Crystal & Space group & Case & Method & Average nearest-neighbor outward relaxation at the defect site [angstrom] & Maximum atomic displacement in the host lattice [angstrom] \\
\hline
InAlN$_2$ & P3m1 & neutral Al-on-In antisite, supercell of 36 atoms & GGA-PBE & -0.200 & 0.220 \\